At the GGA-PBE level, a neutral Sb-on-P antisite (site 2 of 3) in In6P3AsSb2 [P3m1] (36-atom cell) shows a mean radial shift ⟨Δr⟩ of the defect's first neighbours (negative if inward) of 0.200 angstrom and a max. displacement of host atoms of 0.244 angstrom.

According to GGA-PBEsol, rhombohedral BiGaMg₄ (112̄0) [R3̄m] (9.3 Å film) has a calculated energy band gap of 0.00 eV.

At the MACE-MPA-0 (machine-learned potential) level, Pt3PdSb8 [R-3] shows a formation energy from the elements of -0.44 eV atom⁻¹.

According to GGA-PBEsol, rock-salt InN (001) [Fm3̄m] (11.8 Å film) has an electronic density of states near the Fermi level (within about 0.2 eV) of 0.097 states/eV per atom.

According to GGA-PBEsol, a substitutional Eu impurity at the In site in tetragonal GaInN₂ [P4̄m2] (under -0.5% of biaxial strain in the (001) plane (on the ordered crystal's own axes), 25% Eu) has a lattice parameter a of 3.320 angstrom, a lattice constant c of 4.928 angstrom, a doped-site bond distance d_avg, averaged over the 4 nearest neighbours of 2.222 angstrom and an atomic volume change ΔΩ/Ω_0 of 2.446 %.

According to PBE+D3(BJ), a nanosheet of monoclinic As₂S₃ [P2₁/c] (1 layer) has a formation energy from the elements of -0.10 eV atom⁻¹.

At the GGA-PBEsol level, Mo substituting for Bi (site 2 of 4) in Bi2Se [P-3m1] (4.17% Mo) (remark: doubtful: the cells may be in different spin or electronic states, so their differences needn't come from the stated change) shows a lattice parameter a of 4.186 angstrom, a lattice constant c of 23.56 angstrom, a doped-site bond distance d_avg, averaged over the 6 nearest neighbours of 2.559 angstrom and an atomic volume change ΔΩ/Ω_0 of -0.927 %.

At the GGA-PBEsol level, tetragonal Si₂W (001) [I4/mmm] (7.8 Å film) shows an electron work function of 4.54 eV. In the lab, Si2W (I4/mmm) shows a work function of 4.62 eV.

At the PBEsol+D3(BJ) level, PbMg2I6 [Cm] shows a cell volume per atom of 33.0 Å^3/atom.

At the SevenNet-0 (machine-learned potential) level, CoAu3 [Pm-3m] (remark: not the ground state) shows a formation energy from the elements of 0.24 eV atom⁻¹.

At the GGA-PBE level, trigonal Cd₂ClP (112̄0) [P3m1] (4.3 Å film) shows a surface energy γ of 0.19 J/m^2.

At the DFT-LDA level, TaMoC2 [P-6m2] shows a K_0 of 352 GPa.

According to optB88-vdW, a neutral vacancy on the Te sublattice in trigonal S₃TaTeW [P3m1] (24-atom cell, from the pure elements) (remark: doubtful: it includes the strain energy of another functional's geometry) has an energy of formation of 1.48 eV.

According to PET-OMat-S (machine-learned potential), rhombohedral Ca₂N (112̄0) [R3̄m] (8.9 Å film) has a surface energy γ of 0.70 J/m^2.

According to GGA-PBEsol, LiBiSeTe [Pmn21] has a minimum optical phonon frequency ω_min at the Γ point (imaginary modes negative) of 26.61 cm-1.

At the GGA-PBE level, Sc3Al2GaN6 [C2/m] shows an average high-frequency dielectric constant of 8.307 and a long-wavelength index of refraction (isotropic average) of 2.882.

According to GGA-PBEsol, Li2Mg2BiAs [Pmm2] has a lattice parameter a of 4.052 angstrom, a b lattice parameter of 12.54 angstrom and a lattice constant c of 7.048 angstrom.

At the vdW-DF-cx level, tetragonal AgAl₁₂Au₂CuLa₄ [I4mm] shows a cell volume per atom of 20.5 Å^3/atom.

According to r²SCAN+D3(BJ)-ATM, hexagonal B₂Re has an electronic density of states near the Fermi level (within about 0.2 eV) of 0.201 states/eV per atom.

At the r²SCAN level, TiTaSi4 [C2/m] shows an average bond length from Ti to its 10 closest atoms of 2.667 angstrom.

According to GGA-PBE, orthorhombic Si₆Ta₂Zr (001) [C222] (13.4 Å film) has a surface energy γ of 2.32 J/m^2.

At the r²SCAN+rVV10 level, a (100) surface slab of O₂Zr (about 8 Å thick, with Se for the outermost O) (remark: doubtful: the cells may differ in a second way, such as a distortion that only some of them made, so their differences needn't come from the stated change) shows an electron affinity χ of 4.61 eV.

At the optB88-vdW level, orthorhombic AlAs₃Ga₂ (010) [Imm2] (18.1 Å film) (remark: doubtful: it includes the strain energy of another functional's geometry) shows a surface energy γ of 0.74 J/m^2.

At the MACE-MPA-0 (machine-learned potential) level, orthorhombic BCo (001) [Pnma] (7.8 Å film) shows a surface energy γ of 2.58 J/m^2.

According to GGA-PBE, a neutral vacancy on the N sublattice in rhombohedral Ca₂FN [R3̄m] (28-atom cell, from the pure elements) has an energy of formation of 3.47 eV.

According to GGA-PBEsol, a (111) film of Mg3Cd (about 13 Å thick) has an electron work function of 3.91 eV.

According to r²SCAN, orthorhombic AuCuSn₈ (010) [C222] (18.3 Å film) (remark: doubtful: it includes the strain energy of another functional's geometry) has a surface energy γ of 0.39 J/m^2.

At the GGA-PBE level, a neutral Ta-on-Ru antisite defect in tetragonal NRuTa [P4/nmm] (24-atom cell) shows a max. displacement of host atoms of 0.135 angstrom.

According to DFT-LDA, a substitutional In impurity at the Si site in orthorhombic CdNa₂O₄Si [C222₁] (1 in 4) has a calculated largest gap near E_F of 2.073 eV and a calculated highest occupied to lowest unoccupied eigenvalue gap of 0.000 eV.

At the MACE-MPA-0 (machine-learned potential) level, a neutral As-on-Al antisite defect (site 2 of 2) in orthorhombic Al₄As₅Ga [Imm2] (30-atom cell, from the pure elements) shows an energy of formation of 1.83 eV.

At the MS2 level, tetragonal C₅HfSi₄ (100) [I4̄] (3.5 Å film) (remark: doubtful: it includes the strain energy of another functional's geometry) shows a surface energy γ of 2.80 J/m^2.

At the GGA-PBEsol level, orthorhombic PdPtSi₂ (010) [Pmc2₁] (18.2 Å film) (remark: doubtful: it includes the strain energy of another functional's geometry) shows a surface energy γ of 2.24 J/m^2.